Formula, Space group, System, lab value, Method, Remark, Result
Ca2MnI6, P-31m, "sheet, 1 layer", -, PBEsol+DMFT, -, maximum PM-phase persistent d-shell moment 4.875 μ_B; maximum instantaneous local moment of a d shell 4.888 μ_B
tetragonal LaRhPdGa2, I-4m2, "Ge atom occupying a Ga lattice site (Ge(Ga)), 1 out of 10", -, GGA-PBEsol, -, average DOS within approximately ±0.4 eV of the Fermi level 0.611 states/eV per atom
AgCN4H4, P-1, "neutral H vacancy (site 3 of 4), 40-atom cell", -, r2SCAN+D4, -, net spin magnetic moment per cell 1 μ_B
(110)-oriented tetragonal B4CO4 surface, I-4, 12.1 Å thick film, -, r2SCAN meta-GGA, -, ionization potential (IP) 7.2 eV
(100)-oriented tetragonal UFe2Si2 surface, I4/mmm, 7.8 Å thick film, "bulk UFe2Si2 (ThCr2Si2 type, I4/mmm): band gap 0 eV (a metal, no gap)", SOGGA, doubtful, computed bandgap energy 0.0 eV
(100)-oriented orthorhombic FrRb4H5 surface, Immm, 4.2 Å thick film, -, HSE06 hybrid DFT, -, conduction band minimum below the vacuum level 0.8 eV
hexagonal NaH3PNO3, P63, -, -, evGW@r2SCAN, -, computed largest energy gap near the Fermi level 9.000 eV; computed HOMO-LUMO gap 9.000 eV
(11-20)-oriented trigonal FeCo4Ni surface, P3m1, 6.1 Å thick film, -, r2SCAN meta-GGA, "doubtful: the cells may differ in a second way, such as a distortion that only some of them made, so their differences needn't come from the stated change", mean nearest-neighbor separation 2.379 angstrom; height difference between the highest and lowest nuclei in the film 5.231 angstrom
tetragonal RuPdGa2, P4/mmm, -, -, GGA-PBEsol, -, formation energy from the elements -0.5 eV atom⁻¹
trigonal Bi2Sb4S2Te7, P3m1, -, -, r2SCAN+D3(BJ), -, computed largest energy gap near the Fermi level 0.287 eV; computed HOMO-LUMO gap 0.287 eV
monoclinic In3Bi2SbS6, Cm, -, -, rVV10, -, bulk modulus B 31 GPa
rhombohedral Cd5S4Se, R-3m, -, -, vdW-DF, -, average DOS within approximately ±0.2 eV of the Fermi level 0.081 states/eV per atom
cubic Mn, I-43m, "substitutional vanadium (site 1 of 4), 1 out of 29", -, GGA-PBEsol, -, cell parameter a 8.489 angstrom; ⟨d⟩ from the doped site to its 16 NNs 2.646 angstrom; volume change per atom 0.084 %
tetragonal MgZrRh, P4/nmm, "In atom occupying a Mg lattice site (In(Mg)), 1 out of 18", -, HSE06 hybrid DFT, -, substitutional energy -0.2 eV
Hf2RuZn, P4/mmm, "(110) surface, 11.4 Å film", -, r2SCAN meta-GGA, -, surface energy 1.9 J/m2
monoclinic ScZr4In, C2/m, "Nb atom occupying a Sc lattice site (Nb(Sc)), 1 out of 6", -, GGA-PBEsol, -, average DOS within approximately ±0.4 eV of the Fermi level 1.166 states/eV per atom
Ge15Si, Fmm2, "Al substituting for Ge (site 4 of 5), 1 in 30", -, HSE06 hybrid DFT, doubtful: it includes the strain energy of another functional's geometry, substitutional energy 0.5 eV
(101)-oriented tetragonal Sc5Ru4In surface, P4/mmm, 9.4 Å thick film, -, r2SCAN meta-GGA, -, average DOS within approximately ±0.2 eV of the Fermi level 0.763 states/eV per atom
Hf4Ta3MoGe4, Pm, -, -, r2SCAN meta-GGA, -, cell volume per atom 18 Å3/atom
trigonal InSbSe3, P3m1, "2D sheet, layer count 2", -, r2SCAN+D3(BJ)-ATM, -, cleavage energy E_cl 0.3 J/m2
monoclinic Y2CrMnO6, P21/c, "neutral vacancy on the Y sublattice (V(Y)), supercell size: 40 atoms, reference: pure elements", -, GGA-PBEsol, not the ground state, ΔE_f 6.6 eV
orthorhombic Zr3WN6, Cmc21, -, -, GGA-PBEsol, -, cell parameter a 8.530 angstrom; b 10.83 angstrom; c 5.294 angstrom
(10-11)-oriented rhombohedral Ta6Ru7 surface, R-3m, 4.4 Å thick film, -, PET-MAD-S 1.6 (machine-learned potential), -, surface energy 2.9 J/m2
hexagonal WMoS3Se, P-6m2, "vanadium atom occupying a W lattice site (site 2 of 2), 1 out of 6", -, GGA-PBEsol, doubtful, net spin magnetic moment per cell 0.187 μ_B; highest spin moment of any atom 0.091 μ_B